Simulation summary

Ru(0001) surface covered by disordered RuO₂ with 3.8 OH/nm² (Ru native-oxide model), reaction OH* + AcOH → OAc* + H2O (AcOH = acetic acid), 1.57 nm² cell, gas at 10 Pa | transition-state theory on r2SCAN+rVV10 (remark: not checked against measurements; an upper limit; one patch of a glass that a learned potential made; the path is probably at a poor site) | Arrhenius activation energy of the gaseous product's desorption step, 250 °C: 0.78 eV | log₁₀ of the Arrhenius prefactor for desorption of the gaseous reaction product, in s⁻¹, at 250 °C: 16.5 | 250 °C desorption rate constant of the gaseous product, as log10(k/s⁻¹): 9.0
[HfCl₃(OH)₃]2− in water, octahedral, singlet | ωB97M-V/SMD//B3LYP-D4 with no outer waters | smallest Hf–Cl Wiberg bond index (WBI): 0.56 | maximum Hf–Cl Wiberg bond index: 0.57 | WBI(Hf–OH): 0.77
isolated Co adatom on Cu(100) under 1.5% biaxial tensile strain | PBEsol (remark: the same calculation in r2SCAN+rVV10 missed its lab check on metal adatoms) | energy of adsorption from the free atom (negative for stable adsorption): -3.748 eV
gas-phase reaction GeEt4 + H2S → GeEt3(SH) + C2H6 | PBE0-D3(BJ) (remark: not checked against measurements) | reaction enthalpy change, ΔH_rxn (298 K): -77.7 kJ mol⁻¹ | ΔS(298 K, 1 bar) for the reaction: 12 J/(mol K)